DFT results

* bixbyite yttrium oxide, Cu_{Y}, charge +2, spin 1, on the Y site with 6 O at a mean 2.28 Å, about C1 symmetry, nucleus: Y with 6 O at 2.18 to 2.36 Å, 2.27 Å from the atom with the most spin: HSE06 (remark: hardly checked against measurements for such a metal; a lower, rearranged state exists; the isotropic part lacks core polarization) ⁸⁹Y Fermi contact coupling a_iso 5.50 MHz, axial component b of the ⁸⁹Y hyperfine tensor (where A∥ = a + 2b) -1.08 MHz